First-principles data

InPd₄Ge (space group Pmc2₁), (001) facet by r2SCAN meta-GGA -> surface formation energy 1.30 J m-2
BeSO₄ (anhydrous beryllium sulfate) (space group I-4) by the Bethe-Salpeter equation (on r2SCAN's bands) -> lowest singlet exciton binding energy from the Bethe–Salpeter equation 1.958 eV, exciton singlet–triplet splitting 704.8 meV, oscillator strength of the first bright exciton along its strongest polarization direction 1.9 per nm³, total oscillator strength of the first bright excitonic transition 1.24 per nm³, splitting between the lowest singlet and the first non-dark singlet 0.000 meV, energy of the first bright exciton relative to the lowest singlet exciton 404 meV
SnPd₂Ba₂ (space group Fdd2) by r2SCAN meta-GGA -> total magnetic moment per atom 0.00 μ_B/atom
BiTc₂Ti (space group Fm-3m), spin-orbit: if heavy by Ziman's formula (on r2SCAN's electron-phonon coupling, with PBEsol's spin-orbit correction) -> temperature coefficient of the phonon-limited resistivity at 300 K (r2SCAN, with any spin-orbit correction) 0.367 % per K